{"compound": "MgNa2Cl4", "space_group": "Pbam, No. 55", "method": "GW (G₀W₀@r2SCAN)", "calculated E_gap [eV]": 8.3}
{"compound": "Sr2O(CN2)", "space_group": "R-3m", "method": "AFQMC on cohesion (against r2SCAN)", "auxiliary-field quantum Monte Carlo correction to the cohesive energy [eV/atom]": -0.09}
{"compound": "hollandite-type MnO2", "method": "r2SCAN+U", "modulus of rigidity (G) [GPa]": 51, "Young's modulus [GPa]": 136}
{"compound": "Hf3Sr4O10", "space_group": "I4/mmm, No. 139", "method": "DFT (r2SCAN)", "modulus of rigidity (G) [GPa]": 91, "Young's modulus [GPa]": 228}